DFT results

IrSrGe3 in I4mm by r2SCAN => cell volume per atom 20.3 Å³/atom
BiInZr4 in Cmmm, under biaxial strain of +2% in the (100) plane by MVS => D(E) averaged from about 0.2 eV below to about 0.2 eV above EF 0.576 states/eV per atom
CdSn5Te6 in C2/m, +1% uniaxial deformation along [010] by r2SCAN => cell volume per atom 31.7 Å³/atom
LuY3S4Te2 in P1, ordered C2 structure by r2SCAN => cell length a 6.767 Å, unit cell dimension b 6.767 Å, cell parameter along the c axis 7.503 Å, density ρ 4.603 g cm⁻³, mean nearest-neighbor separation 2.762 Å
SnPb3Se2Te2 in P4mm by PET-OMat-S (machine-learned potential) (remark: without LO-TO splitting) => highest optical phonon frequency at Γ 137 cm⁻¹
Mg2Ni2Si3 in C2/m by r2SCAN => cell length a 9.183 Å, unit cell dimension b 3.770 Å, cell parameter along the c axis 6.289 Å, density ρ 4.278 g cm⁻³, mean nearest-neighbor separation 2.375 Å, cell angle beta (conventional cell) 116.8 deg
CuBaPSe4 in I-4 by PBEsol => lowest ω_opt(Γ) (< 0 if imaginary) 28.12 cm⁻¹
In2Cd4Ca3 in C2/m by PET-OMAD-S (machine-learned potential) => formation energy -0.42 eV per atom
HgAgSI in Pmma, biaxially strained by +2.4% in the (001) plane, cell otherwise fixed by DSH => computed minimum vertical band gap 2.759 eV
CuPrO3 in R-3c by SevenNet-0 (machine-learned potential) => formation energy -1.98 eV per atom
GaAu2PtSc4 in R-3m, constrained to the Sc4PtCu2Ga lattice by r2SCAN => K0 153 GPa
Zr2SOH2Br2 in Pm, [100]–[010] shear strain: +2.4% by r2SCAN+D3(BJ) => computed energy band gap 2.67 eV
InCl3, 2D sheet by PBEsol => E_vac − E_CBM 4.17 eV
CuAu in Pm-3m, under biaxial strain of +1.2% in the (001) plane by PBEsol (remark: doubtful: the k-mesh, or the interpolation on it, may be too coarse) => E_strain -1.112 meV atom⁻¹
La6As2P3Te in C2/m by PBEsol => cell length a 18.77 Å, unit cell dimension b 4.294 Å, cell parameter along the c axis 8.641 Å, density ρ 5.903 g cm⁻³, mean nearest-neighbor separation 2.994 Å, cell angle beta (conventional cell) 103.5 deg
TiVRh in P2/c, +3% biaxial strain in the (001) plane by r2SCAN => D(E) averaged from about 0.4 eV below to about 0.4 eV above EF 1.018 states/eV per atom, E_strain 20.78 meV atom⁻¹, direction-averaged in-plane stress σip (positive for tension) 7.529 GPa